{"compound": "NiAl(110) + 8.7 O/nm² (adsorbed on the bare surface)", "system": "0.92 nm² cell", "method": "r2SCAN+rVV10", "remark": "a rebuilt layer, which a real surface needn't reach; from a provisional projection", "post-modification mean ICOHP of surviving back bonds to Ni at surface Al bonded to 1 added O [eV]": -1.50}